Task: estimate the RPBE result for the orthorhombic HfZrN(011) surface (space group No. 31) (remark: on the Zr side of (011), next to Zr).
Answer: ETS for N₂ dissociation in RPBE -1.061 eV

Task: estimate the RPBE result for the (001) surface of Dy5BS4 (space group I4/m) (remark: on (001), next to B and Dy, at a higher saddle than the lowest, with the bond at 1.23 Å).
Answer: ETS for N₂ dissociation in RPBE 0.476 eV

Q: What does RPBE give for the cubic dititanium carbide(100) surface (remark: on (100), next to Ti, at a higher saddle than the lowest, with the bond at 1.18 Å)?
A: The ETS for N₂ dissociation in RPBE is -0.373 eV.